Calculated properties

Calculations on neutral Vac_In (next to 1 As and 3 P) in CuPt-ordered AsIn2P (28-atom host supercell) with PBE yield an average nearest-neighbor outward relaxation at the defect site of -0.200 Å and a largest atomic shift in the host crystal of 0.342 Å. Calculations on rock-salt MgS in Fm-3m with PBE yield a computed largest energy gap near the Fermi level of 2.779 eV and a computed E_LUMO − E_HOMO of 2.779 eV.